DFT results

GGA-PBEsol gives KInO2 (R3m) (remark: without LO-TO splitting) a maximum zone-center phonon frequency (no LO-TO splitting) of 469 1/cm. PET-MAD-S 1.6 (machine-learned potential) predicts that Hf2AgGa (Fm-3m) (remark: without LO-TO splitting) has a maximum zone-center phonon frequency (no LO-TO splitting) of 166 1/cm. r²SCAN predicts that MgCd3Te4 (P3m1) (remark: without LO-TO splitting) has a maximum zone-center phonon frequency (no LO-TO splitting) of 258 1/cm. HSE predicts that AgCu (P4/mmm) (remark: without LO-TO splitting) has a maximum zone-center phonon frequency (no LO-TO splitting) of 184 1/cm. GGA-PBEsol predicts that AuBiOTe (Cmme) (remark: without LO-TO splitting) has a maximum zone-center phonon frequency (no LO-TO splitting) of 369 1/cm. GGA-PBEsol predicts that NiPd3In2 (P-3m1) (using the NiCu3In2 cell parameters) (remark: without LO-TO splitting) has a maximum zone-center phonon frequency (no LO-TO splitting) of 249 1/cm. GGA-PBEsol predicts that Ca2H2BrI (P4mm) (using the Sr2H2BrI cell parameters) (remark: without LO-TO splitting) has a maximum zone-center phonon frequency (no LO-TO splitting) of 893 1/cm. GGA-PBEsol predicts that Sc4NO3 (Pm-3m) (remark: without LO-TO splitting) has a maximum zone-center phonon frequency (no LO-TO splitting) of 498 1/cm.